Computed values

With optB88-vdW, we obtain for a neutral Cu interstitial in wurtzite ZnS in P63mc (36-atom cell) (remark: doubtful) a net spin moment of the cell of 0.499 μB and a largest spin moment on one atom of 0.117 μB.

Calculations on a Zn substitutional on Cu in CuInSiTe₄ in I4̄ (1 in 5) with r2SCAN+D4 (remark: doubtful) yield a substitution energy of 0.27 eV.